DFT results

With TASK, we obtain for V_O + N near the interface of a-ZrO2 on a-Al2O3 (0.1 Å into the a-Al2O3 from interface 1) (remark: one site in one model; a metastable level in HSE06; includes a wider rearrangement of the stack; the same calculation in HSE06 missed its lab check) an ε(0/-1) − E_VBM, a-ZrO2 of 0.97 eV. Calculations on near-interfacial V_O in an amorphous ZrO2/SiO2 bilayer, both layers amorphous (at a depth of 5.7 Å in amorphous ZrO2 from interface 2, 3-fold coordinated by Zr) with HSE (remark: one site in one model; the glass itself may hold the carrier; this method missed its lab check) yield an ε(0/-1) − E_VBM, a-ZrO2 of 4.66 eV, a CTL (0/-1) depth below the a-ZrO2 CBM of 0.40 eV, an ε(0/-1) − E_VBM, a-SiO2 of 5.22 eV, a CTL (0/-1) depth below the a-SiO2 CBM of 2.25 eV, an ε(-1/-2) − E_VBM, a-ZrO2 of 4.78 eV and a CTL (-1/-2) depth below the a-ZrO2 CBM of 0.29 eV.